Computed values

We ran DFT-r2SCAN on a neutral Ge-on-Mn antisite in CaCoMnGe2 (I-4m2) (25-atom cell, from the pure elements) (remark: doubtful: the run may have ended in a false, metastable or unconverged electronic or spin state) and found that its formation energy is 1.0 eV.